Within HSE06+D3(BJ)-ATM, In2AlGaP3As in Cm, no. 8 is found to have a calculated minimum direct energy gap of 1.657 eV.

Within PBEsol, Hf4ZrN5 in R-3m, no. 166 ((0001) plane strained biaxially by -1%) is found to have an εzz (z normal to the (0001) plane) of 0.901 %.

14H-SiC in P3m1, no. 156 ((10-10) plane strained biaxially by +3%) was studied in MACE-MPA-0 (machine-learned potential), where its strain energy equals 28.90 meV per atom and its direction-averaged in-plane stress σip (positive for tension) equals 14.02 GPa.

Within PBE, Ni3Zn2Al in P4/mmm, no. 123 (+1.2% [110] uniaxial strain) is found to have a volume per atom of 12.1 Å^3/atom.

Within PBEsol, MgCd2Zn3O6 in Cm, no. 8 is found to have a ΔHf of -1.52 eV/atom.

Within RPBE, PtCoB2 in I-4m2, no. 119 (+1.5% (001) biaxial strain, out-of-plane dimension fixed) is found to have a DOS near EF (about ±0.2 eV) of 0.291 states/eV per atom, a strain energy of 7.079 meV per atom and a direction-averaged in-plane stress σip (positive for tension) of 7.688 GPa.

Within PBE, tetragonal PbTiO3 in P4mm, no. 99 is found to have a unit cell dimension a of 3.842 Å, a unit-cell edge length c of 4.761 Å, a volumetric mass density of 7.162 g/cm3, an average distance from each atom to its closest neighbor of 1.993 Å and a shortest Pb–X distance (X any atom) of 2.488 Å. Measurements on PbTiO3 (P4mm) find a = 3.902, c = 4.143 Å (tetragonal perovskite) and a density of 7.78 g/cm³ (ceramic).

Within RPBE, a sheet of CoCl2 (+3.6% biaxial strain in its plane) is found to have an electron affinity (EA) of 5.81 eV.